When ZnSe(100)/YN(100) is calculated with r2SCAN+rVV10 with HSE06 band edges, the barrier height for holes going from ZnSe to YN is -0.13 eV and the barrier height for electrons going from YN to ZnSe is 1.15 eV.
When F-43m CuI(100) on F-43m InP(100), fit 2 is calculated with r2SCAN+rVV10 with HSE06 band edges (remark: not checked against measurements), the barrier height for holes going from CuI to InP is 0.66 eV and the barrier height for electrons going from InP to CuI is 1.83 eV.